Computed values

According to harmonic transition-state theory on RPBE//rev-vdW-DF2, the reaction CH2C(CH2)CHO* → CH2C(CH2)CO* + H* on Ru(10-11) has a log₁₀ of the forward rate constant kf (s⁻¹) at 200 °C of 9.0, a log₁₀ of the forward rate constant kf (s⁻¹) at 300 °C of 9.7, a log₁₀ of the forward rate constant kf (s⁻¹) at 400 °C of 10.2 and a common logarithm of the rate constant of the back reaction in s⁻¹ per site, at 300 °C and unit coverages of 7.6.

According to harmonic transition-state theory on rev-vdW-DF2, the reaction Ta(NH2)I* → TaI* + NH2* on N-terminated ε-TaN(10-11) (remark: this method missed its lab check on barriers) has a log₁₀ of the forward rate constant kf (s⁻¹) at 200 °C of 5.5, a log₁₀ of the forward rate constant kf (s⁻¹) at 300 °C of 6.8, a log₁₀ of the forward rate constant kf (s⁻¹) at 400 °C of 7.8 and a common logarithm of the rate constant of the back reaction in s⁻¹ per site, at 300 °C and unit coverages of 6.5.

At the harmonic transition-state theory on optB88-vdW//rev-vdW-DF2 level, the reaction Rh(hfac)(CO)2* + O* → Rh(CF3C(O)CC(CF3)O)(CO)2* + OH* on Rh(111) (hfac: hexafluoroacetylacetonate) (remark: the same calculation in rev-vdW-DF2 missed its lab check on barriers) shows a log10 of the forward rate constant in s⁻¹ at 200 °C, per site at unit coverages of -5.0, a log10 of the forward rate constant in s⁻¹ at 300 °C, per site at unit coverages of -1.7, a log10 of the forward rate constant in s⁻¹ at 400 °C, per site at unit coverages of 0.6 and a common logarithm of the rate constant of the back reaction in s⁻¹ per site, at 300 °C and unit coverages of 3.0.

According to harmonic transition-state theory on r2SCAN+rVV10//rev-vdW-DF2, the elementary step C2H5* + * → C2H4* + H* on TaSi2(10-12) with Si termination (remark: the same calculation in rev-vdW-DF2 missed its lab check on barriers) has a log₁₀ of the forward rate constant kf (s⁻¹) at 200 °C of 1.4, a log₁₀ of the forward rate constant kf (s⁻¹) at 300 °C of 3.3, a log₁₀ of the forward rate constant kf (s⁻¹) at 400 °C of 4.7 and a common logarithm of the rate constant of the back reaction in s⁻¹ per site, at 300 °C and unit coverages of 5.3.

According to harmonic transition-state theory on RPBE//rev-vdW-DF2, the reaction AlH2(Me-amd)* → AlH(Me-amd)* + H* on Ir(111) (Me-amd: N,N'-dimethylacetamidinate) (remark: a bond is so stretched that an adsorbate may be little more than its pieces) has a log₁₀ of the forward rate constant kf (s⁻¹) at 200 °C of 12.5, a log₁₀ of the forward rate constant kf (s⁻¹) at 300 °C of 12.7, a log₁₀ of the forward rate constant kf (s⁻¹) at 400 °C of 12.8 and a common logarithm of the rate constant of the back reaction in s⁻¹ per site, at 300 °C and unit coverages of 12.7.

At the harmonic transition-state theory on optB88-vdW//rev-vdW-DF2 level, the dissociation of adsorbed CH3CCH2 into adsorbed CH3CCH and H on the Co/Si-terminated CoSi(100) surface (remark: the same calculation in rev-vdW-DF2 missed its lab check on barriers) shows a log₁₀ of the forward rate constant kf (s⁻¹) at 200 °C of 1.2, a log₁₀ of the forward rate constant kf (s⁻¹) at 300 °C of 3.3, a log₁₀ of the forward rate constant kf (s⁻¹) at 400 °C of 4.8 and a common logarithm of the rate constant of the back reaction in s⁻¹ per site, at 300 °C and unit coverages of 8.4.

According to harmonic transition-state theory on RPBE//rev-vdW-DF2, the step Mo(CO)6* + O* → Mo(CO)5* + CO2* on Mo(110) with a preadsorbed O coverage of 9.1 nm⁻² (supercell area of 1.75 nm²) (remark: the barrier may be too high, as the path starts above the reactants' lowest state; the saddle has no imaginary mode on a rigid slab; may be too fast, as any rise to the separated fragments isn't counted) has a log10 of the forward rate constant in s⁻¹ at 200 °C, per site at unit coverages of -17.0, a log10 of the forward rate constant in s⁻¹ at 300 °C, per site at unit coverages of -11.9 and a log10 of the forward rate constant in s⁻¹ at 400 °C, per site at unit coverages of -8.4.

At the harmonic transition-state theory on RPBE//rev-vdW-DF2 level, the dissociation of adsorbed CH2CH into adsorbed CH2C and H on the Al/Co-terminated CoAl(110) surface shows a log₁₀ of the forward rate constant kf (s⁻¹) at 200 °C of 9.7, a log₁₀ of the forward rate constant kf (s⁻¹) at 300 °C of 10.3, a log₁₀ of the forward rate constant kf (s⁻¹) at 400 °C of 10.8 and a common logarithm of the rate constant of the back reaction in s⁻¹ per site, at 300 °C and unit coverages of 4.8.

According to harmonic transition-state theory on RPBE//rev-vdW-DF2, the surface reaction CH3CCHCCH2* → CH2CCHCCH2* + H* on the Si-terminated PtSi(011) surface (axes b < a < c) has a log₁₀ of the forward rate constant kf (s⁻¹) at 200 °C of -4.1, a log₁₀ of the forward rate constant kf (s⁻¹) at 300 °C of -1.1, a log₁₀ of the forward rate constant kf (s⁻¹) at 400 °C of 0.9 and a common logarithm of the rate constant of the back reaction in s⁻¹ per site, at 300 °C and unit coverages of 5.8.

At the harmonic transition-state theory on RPBE//rev-vdW-DF2 level, the step Ni(c-CCHCHCHCH)(CH2CHCH2)(ad) → Ni(CH2CHCH2)(ad) + c-CCHCHCHCH(ad) at the Al/Ni-terminated (110) face of NiAl shows a log₁₀ of the forward rate constant kf (s⁻¹) at 200 °C of 7.3, a log₁₀ of the forward rate constant kf (s⁻¹) at 300 °C of 8.4, a log₁₀ of the forward rate constant kf (s⁻¹) at 400 °C of 9.2 and a common logarithm of the rate constant of the back reaction in s⁻¹ per site, at 300 °C and unit coverages of 9.3.

At the harmonic transition-state theory on optB88-vdW//rev-vdW-DF2 level, NiO(acac)(ads) → NiO(ads) + acac(ads) on Ni(111) (acac: acetylacetonate) (remark: the same calculation in rev-vdW-DF2 missed its lab check on barriers; the saddle has no imaginary mode on a rigid slab; DFT didn't follow the whole path) shows a log₁₀ of the forward rate constant kf (s⁻¹) at 200 °C of 3.3, a log₁₀ of the forward rate constant kf (s⁻¹) at 300 °C of 4.9, a log₁₀ of the forward rate constant kf (s⁻¹) at 400 °C of 6.0 and a common logarithm of the rate constant of the back reaction in s⁻¹ per site, at 300 °C and unit coverages of 11.3.

At the harmonic transition-state theory on r2SCAN+rVV10//rev-vdW-DF2 level, the reaction H2* → 2 H* on N/Ti-terminated TiN(100) (remark: the same calculation in rev-vdW-DF2 missed its lab check on barriers) shows a log₁₀ of the forward rate constant kf (s⁻¹) at 200 °C of 3.1, a log₁₀ of the forward rate constant kf (s⁻¹) at 300 °C of 4.5, a log₁₀ of the forward rate constant kf (s⁻¹) at 400 °C of 5.5, a common logarithm of the rate constant of the back reaction in s⁻¹ per site, at 300 °C and unit coverages of 8.0 and a log10 of the reactive sticking coefficient at 300 °C of -8.2.

According to harmonic transition-state theory on rev-vdW-DF2, the reaction Mo(NH2)Br* → Mo(NH2)* + Br* on Mo/N-terminated β-Mo2N(001) (remark: this method missed its lab check on barriers; the program warned about an electronic state) has a log₁₀ of the forward rate constant kf (s⁻¹) at 200 °C of 6.9, a log₁₀ of the forward rate constant kf (s⁻¹) at 300 °C of 7.9 and a log₁₀ of the forward rate constant kf (s⁻¹) at 400 °C of 8.7.

According to harmonic transition-state theory on RPBE//rev-vdW-DF2, loss of one Cl atom from adsorbed SiClN(CH3)2 to the surface, forming SiN(CH3)2* and Cl*, on Si-terminated TiSi2 (C54) (111) has a log₁₀ of the forward rate constant kf (s⁻¹) at 200 °C of 9.4, a log₁₀ of the forward rate constant kf (s⁻¹) at 300 °C of 10.2, a log₁₀ of the forward rate constant kf (s⁻¹) at 400 °C of 10.8 and a common logarithm of the rate constant of the back reaction in s⁻¹ per site, at 300 °C and unit coverages of 11.9.

According to harmonic transition-state theory on optB88-vdW//rev-vdW-DF2, the splitting of surface-bound SiH3Cl into surface-bound SiH2Cl and one hydrogen adatom on the molybdenum/silicon-terminated (110) face of tetragonal MoSi2 (remark: the same calculation in rev-vdW-DF2 missed its lab check on barriers; it probably has a faster way to split) has a log₁₀ of the forward rate constant kf (s⁻¹) at 200 °C of 11.3, a log₁₀ of the forward rate constant kf (s⁻¹) at 300 °C of 11.6, a log₁₀ of the forward rate constant kf (s⁻¹) at 400 °C of 11.8, a common logarithm of the rate constant of the back reaction in s⁻¹ per site, at 300 °C and unit coverages of 11.9 and a log10 of the reactive sticking coefficient at 300 °C of 0.0.

At the harmonic transition-state theory on r2SCAN+rVV10//rev-vdW-DF2 level, dissociation of adsorbed P2 into 2 adsorbed P atoms on Al/Sc-terminated Al3Sc(111) (remark: the same calculation in rev-vdW-DF2 missed its lab check on barriers) shows a log₁₀ of the forward rate constant kf (s⁻¹) at 200 °C of 7.1, a log₁₀ of the forward rate constant kf (s⁻¹) at 300 °C of 8.0, a log₁₀ of the forward rate constant kf (s⁻¹) at 400 °C of 8.7 and a common logarithm of the rate constant of the back reaction in s⁻¹ per site, at 300 °C and unit coverages of 0.0.

According to harmonic transition-state theory on rev-vdW-DF2, splitting of chemisorbed SiClN(CH3)2 into adsorbed SiN(CH3)2 and a chlorine adatom on Si-terminated WSi2(112) with the tetragonal structure (remark: this method missed its lab check on barriers) has a log₁₀ of the forward rate constant kf (s⁻¹) at 200 °C of 8.4, a log₁₀ of the forward rate constant kf (s⁻¹) at 300 °C of 9.2, a log₁₀ of the forward rate constant kf (s⁻¹) at 400 °C of 9.7 and a common logarithm of the rate constant of the back reaction in s⁻¹ per site, at 300 °C and unit coverages of 7.0.

At the harmonic transition-state theory on r2SCAN+rVV10//rev-vdW-DF2 level, NH3(a) + F(a) → NH2(a) + HF(a) on CoSi2(111) (Si-terminated) (remark: the same calculation in rev-vdW-DF2 missed its lab check on barriers; a lower minimum lies just before the saddle) shows a log10 of the forward rate constant in s⁻¹ at 200 °C, per site at unit coverages of -0.9, a log10 of the forward rate constant in s⁻¹ at 300 °C, per site at unit coverages of 1.5 and a log10 of the forward rate constant in s⁻¹ at 400 °C, per site at unit coverages of 3.2.

At the harmonic transition-state theory on r2SCAN+rVV10//rev-vdW-DF2 level, the reaction CH3CCHC(CH2)O* → CH3CCHCCH2* + O* on Ni/Si-terminated NiSi(111) (remark: the same calculation in rev-vdW-DF2 missed its lab check on barriers) shows a log₁₀ of the forward rate constant kf (s⁻¹) at 200 °C of 1.4, a log₁₀ of the forward rate constant kf (s⁻¹) at 300 °C of 3.5, a log₁₀ of the forward rate constant kf (s⁻¹) at 400 °C of 5.1 and a common logarithm of the rate constant of the back reaction in s⁻¹ per site, at 300 °C and unit coverages of -9.7.

According to harmonic transition-state theory on optB88-vdW//rev-vdW-DF2, the elementary step CF3C(O)CC(O)O* + * → CF3C(O)CCO* + O* on Cu(111) (remark: the same calculation in rev-vdW-DF2 missed its lab check on barriers) has a log₁₀ of the forward rate constant kf (s⁻¹) at 200 °C of 7.9, a log₁₀ of the forward rate constant kf (s⁻¹) at 300 °C of 8.8, a log₁₀ of the forward rate constant kf (s⁻¹) at 400 °C of 9.5 and a common logarithm of the rate constant of the back reaction in s⁻¹ per site, at 300 °C and unit coverages of 9.3.

According to harmonic transition-state theory on optB88-vdW//rev-vdW-DF2, the surface reaction CCHCHC(a) → CHCHC(a) + C(a) over Al-terminated CuAl2(001) (θ phase) (remark: the same calculation in rev-vdW-DF2 missed its lab check on barriers) has a log₁₀ of the forward rate constant kf (s⁻¹) at 200 °C of 1.0, a log₁₀ of the forward rate constant kf (s⁻¹) at 300 °C of 3.2, a log₁₀ of the forward rate constant kf (s⁻¹) at 400 °C of 4.6 and a common logarithm of the rate constant of the back reaction in s⁻¹ per site, at 300 °C and unit coverages of 3.9.

At the harmonic transition-state theory on RPBE//rev-vdW-DF2 level, Al(CH2CHCH2)(CH3)* dissociation into Al(CH2CHCH2)* and CH3* on the Al/Rh-terminated RhAl(110) surface shows a log₁₀ of the forward rate constant kf (s⁻¹) at 200 °C of 5.6, a log₁₀ of the forward rate constant kf (s⁻¹) at 300 °C of 7.1, a log₁₀ of the forward rate constant kf (s⁻¹) at 400 °C of 8.1 and a common logarithm of the rate constant of the back reaction in s⁻¹ per site, at 300 °C and unit coverages of 9.0.

According to harmonic transition-state theory on RPBE//rev-vdW-DF2, Si2H6(a) + Cl(a) → SiH3SiH2(a) + HCl(a) on NiSi2(111) (Si-terminated) has a log10 of the forward rate constant in s⁻¹ at 200 °C, per site at unit coverages of -3.1, a log10 of the forward rate constant in s⁻¹ at 300 °C, per site at unit coverages of -0.4, a log10 of the forward rate constant in s⁻¹ at 400 °C, per site at unit coverages of 1.5 and a common logarithm of the rate constant of the back reaction in s⁻¹ per site, at 300 °C and unit coverages of 3.5.

At the harmonic transition-state theory on optB88-vdW//rev-vdW-DF2 level, the elementary step CH2OH* + * → HCHO* + H* on W(110) (remark: the same calculation in rev-vdW-DF2 missed its lab check on barriers) shows a log₁₀ of the forward rate constant kf (s⁻¹) at 200 °C of 8.8, a log₁₀ of the forward rate constant kf (s⁻¹) at 300 °C of 9.6, a log₁₀ of the forward rate constant kf (s⁻¹) at 400 °C of 10.1 and a common logarithm of the rate constant of the back reaction in s⁻¹ per site, at 300 °C and unit coverages of -2.0.